Task: estimate the RPA@r2SCAN result for SrSnS₂ (P4/mmm, tetragonal).
Answer: formation energy -1.5 eV/atom

Task: estimate the TM result for Y₂Al₂Se (R-3m, rhombohedral).
Answer: formation energy -1.0 eV/atom

Task: estimate the DFT-PBEsol result for Zr₆IrPd (I4/mmm, tetragonal).
Answer: formation energy -0.4 eV/atom

Task: estimate the PBEsol+D3(BJ) result for InGa₃As₄ (R3m, rhombohedral) (remark: doubtful: it includes the strain energy of another functional's geometry).
Answer: formation energy -0.2 eV/atom

Q: What does PET-OMAD-S (machine-learned potential) give for W3Ta4Mo5 (Imm2)?
A: The formation energy is -0.1 eV/atom.

Task: estimate the DFT-r2SCAN result for NiGeO₃ (R3c, rhombohedral) (remark: not the ground state).
Answer: formation energy -1.5 eV/atom

Q: What does LAK give for Rb₂Na₂HgAs₂ (R-3m, rhombohedral)?
A: The formation energy is -0.4 eV/atom.

Q: What does DFT (LDA) give for PoGa₂Te₄ (I4/m, tetragonal)?
A: The formation energy is -0.2 eV/atom.